Simulation summary

compound & space group & system & method & remark & result \\
\hline
orthorhombic FeNi$_{7}$B$_{4}$ & Cmm2, orthorhombic & - & LDA & doubtful: it includes the strain energy of another functional's geometry & formation energy per atom -0.4 eV/atom \\
Cs2SrTe2O8 & R-3m & on the lattice of Cs2SrSe2O8 & PBEsol & - & calculated direct band gap 2.806 eV \\
GaBr2 & C2/m & at 1.5 GPa & evGW0@PBEsol & - & photon energy at which the absorption coefficient reaches 10 μm⁻¹ 4.708 eV; reflectivity at 589 nm 11.64 %; refractive index at a wavelength of 589 nm 2.036; imaginary refractive index (589 nm) 0.000; refractive index at a wavelength of 193 nm 2.324; imaginary refractive index (193 nm) 0.691 \\
Zr4FeNiSb2 & Pm & - & MACE-MPA-0 (machine-learned potential) & - & lowest zone-center optical phonon frequency (negative if imaginary) 67.67 cm^-1 \\
C4H9PO4S & Pc & - & LDA & doubtful: it includes the strain energy of another functional's geometry & formation energy per atom -0.6 eV/atom \\
trigonal Li$_{2}$Ta$_{2}$SeTe$_{3}$ & P3m1, trigonal & at 4 GPa & WC & - & hole effective mass (harmonic mean over directions) 0.767 m₀ \\
tetragonal MnFeGe$_{2}$ & P4/mmm, tetragonal & biaxially strained by -0.75% in the (100) plane & r²SCAN & doubtful: this method may have relaxed the cell to another structure than the given one & mean atomic volume 14 Å^3/atom \\
tetragonal MnFe$_{11}$Co$_{4}$Pd$_{2}$Ni$_{2}$ & I4mm, tetragonal & - & PBEsol & - & formation energy per atom 0.0 eV/atom \\
tetragonal Zr$_{4}$PtIn$_{3}$ & P4/mmm, tetragonal & - & HSE06 & - & mean atomic volume 21 Å^3/atom \\
tetragonal CaPdNiGa$_{2}$ & I-4m2, tetragonal & at 2.5 GPa & r²SCAN & - & mean atomic volume 17 Å^3/atom \\
trigonal Ta$_{2}$CN & P3m1, trigonal & - & r²SCAN & - & calculated E$_{gap}$ 0.0 eV \\
Sr2CoPd3Zn4 & P-4m2 & - & LDA & - & net magnetization 0.0 μB/atom \\
tetragonal Pb$_{2}$Lu$_{2}$O$_{5}$ & P4/mmm, tetragonal & - & MACE-MPA-0 (machine-learned potential) & - & formation energy per atom -2.4 eV/atom \\
CrWN2 & Cm & - & LDA & - & calculated E$_{gap}$ 0.0 eV \\
HCl & Pnma & at 6 GPa & LDA & - & calculated direct band gap 4.195 eV \\
orthorhombic Ga$_{6}$AlPSb$_{6}$ & Imm2, orthorhombic & biaxially strained by -3% in the (001) plane & r2SCAN+rVV10 & - & electron effective mass 0.27 m₀ \\
Rh4Pt & R-3m & - & PET-OMat-S (machine-learned potential) & - & formation energy per atom 0.0 eV/atom \\
tetragonal IrAuCd$_{2}$In$_{2}$ & P4/mmm, tetragonal & - & MACE-MPA-0 (machine-learned potential) & - & formation energy per atom -0.1 eV/atom \\
monoclinic In$_{2}$B$_{4}$AsPSb$_{4}$ & Cm, monoclinic & - & PET-OMAD-S (machine-learned potential) & without LO-TO splitting & maximum zone-center phonon frequency (no LO-TO splitting) 678 cm^-1 \\
monoclinic C$_{6}$H$_{4}$ClNO & P2$_{1}$, monoclinic & at 1 GPa & r2SCAN+D3(BJ) & doubtful & electron effective mass 5.24 m₀ \\
GeH3BCl5NSi & P21/m & at 1 GPa & HSE06+D3 & - & maximum distance from Si to its first-shell neighbors 1.709 Å; volume change -10.88 % \\
monoclinic ordered Sb$_{2}$S$_{0.5}$Se$_{2.5}$ & C2/m, monoclinic & - & PBEsol & - & formation energy per atom -0.2 eV/atom \\
trigonal ordered Hf$_{0.2}$Ti$_{0.8}$S$_{2}$ & P-3m1, trigonal & biaxially strained by -3% in the (0001) plane & vdW-DF-cx & - & calculated E$_{gap}$ 0.0 eV \\
LaTi2B2 & I4/mmm & - & SCAN & - & average DOS within approximately ±0.2 eV of the Fermi level 0.618 states/eV per atom \\